Computed values

| formula | space group | case | method | result |
|---|---|---|---|---|
| rhombohedral F6NaRb2Tl | R-3 | (0001) plane strained biaxially by -2.25% | PET-OMAD-S (machine-learned potential) | strain energy 3.126 meV per atom; average in-plane stress (tensile positive) -1.311 GPa |
| tetragonal titanium orthosilicate | I-4 | +3% (001) biaxial strain, out-of-plane dimension fixed | DFT (LDA) | strain energy 26.14 meV per atom; average in-plane stress (tensile positive) 6.796 GPa |
| orthorhombic AlAs2B2P | Imm2 | +1.2% strain applied along the [010] axis | DFT-r2SCAN | strain energy 1.585 meV per atom; uniaxial stress (tension positive) 2.709 GPa |
| hexagonal SiSn | P6_3mc | (0001) plane strained biaxially by +1% | DFT (LDA) | strain energy 2.393 meV per atom; average in-plane stress (tensile positive) 1.420 GPa |
| cubic Ag4CaPd | F-43m | +1% (111) biaxial strain, out-of-plane dimension fixed | SevenNet-l3i5 (machine-learned potential) | strain energy 1.942 meV per atom; average in-plane stress (tensile positive) 1.516 GPa |
| orthorhombic AgK2Sb | Cmcm | -2.25% strain applied along the [100] axis | r2SCAN+SOC | strain energy 2.135 meV per atom; uniaxial stress (tension positive) -0.904 GPa |
| graphite (C) | P63/mmc | -1% uniaxial strain along [1-100] | DFT (LDA) | strain energy 2.885 meV per atom; uniaxial stress (tension positive) -10.84 GPa |
| hexagonal MoSe8W3 | P-6m2 | (0001) plane strained biaxially by -2.4% | r2SCAN+rVV10 | strain energy 18.48 meV per atom; average in-plane stress (tensile positive) -6.203 GPa |
| tetragonal Cu2I4Zn | I-42m | +1% strain applied along the [100] axis | r2SCAN+D3(BJ)-ATM | strain energy 0.205 meV per atom; uniaxial stress (tension positive) 0.217 GPa |
| tetragonal H2SeSr2 | I4/mmm | applied [110]–[001] shear of +4.5% | PET-OMat-S (machine-learned potential) | strain energy 1.720 meV per atom; shear component of the stress tensor 0.622 GPa |
| wurtzite BeO | P63mc | +1% biaxial strain in the (10-10) plane | PET-OMAD-S+D3(BJ) (machine-learned potential) | strain energy 2.088 meV per atom; average in-plane stress (tensile positive) 4.804 GPa |
| tetragonal AlBP2 | P-4m2 | (001) plane strained biaxially by +1% | MS2 | strain energy 2.118 meV per atom; average in-plane stress (tensile positive) 2.187 GPa |
| tetragonal C4GeSi4Sn | I-4 | +1.5% strain along [001], no Poisson relaxation | DFT-PBEsol | strain energy 2.555 meV per atom; uniaxial stress (tension positive) 4.159 GPa |
| orthorhombic InN3Sc2 | Immm | +2% strain applied along the [100] axis | DFT-r2SCAN | strain energy 4.917 meV per atom; uniaxial stress (tension positive) 6.797 GPa |
| Nb4W | I4/m | +1.5% biaxial strain in the (001) plane | MACE-MPA-0 (machine-learned potential) | strain energy 4.558 meV per atom; average in-plane stress (tensile positive) 2.834 GPa |
| orthorhombic HfO8Si2Ti | C222 | -1.5% strain applied along the [010] axis | DFT-r2SCAN | strain energy 1.685 meV per atom; uniaxial stress (tension positive) -3.372 GPa |
| rhombohedral Al4As4InP | R3m | (0001) plane strained biaxially by +1% | DFT-r2SCAN | strain energy 2.351 meV per atom; average in-plane stress (tensile positive) 1.597 GPa |
| tetragonal K2O4RbRe | I-4 | (001) plane strained biaxially by +1.6% | r2SCAN+rVV10 | strain energy 2.453 meV per atom; average in-plane stress (tensile positive) 1.302 GPa |
| Na2Li2CaP2 | R-3m | -2.4% uniaxial strain along [1-100] | DFT (LDA) | strain energy 3.117 meV per atom; uniaxial stress (tension positive) -2.279 GPa |
| rhombohedral AlAuS2 | R-3m | +2% (0001) biaxial strain, out-of-plane dimension fixed | DFT-PBEsol | strain energy 6.825 meV per atom; average in-plane stress (tensile positive) 2.765 GPa |
| Y2In2Se5S | Cm | -4.5% uniaxial strain along [001] | rVV10 | strain energy 9.191 meV per atom; uniaxial stress (tension positive) -2.119 GPa |
| cubic antiperovskite Ca3GeO | Pm-3m | +1.5% uniaxial strain along [001] | BEEF-vdW | strain energy 1.450 meV per atom; uniaxial stress (tension positive) 1.473 GPa |
| rhombohedral AlB2GaN4 | R3m | (0001) plane strained biaxially by -0.5% | DFT-r2SCAN | strain energy 0.885 meV per atom; average in-plane stress (tensile positive) -2.944 GPa |
| hexagonal Hf2InN | P6_3/mmc | (11-20) plane strained biaxially by +3% | PET-MAD-S 1.6 (machine-learned potential) | strain energy 22.33 meV per atom; average in-plane stress (tensile positive) 6.739 GPa |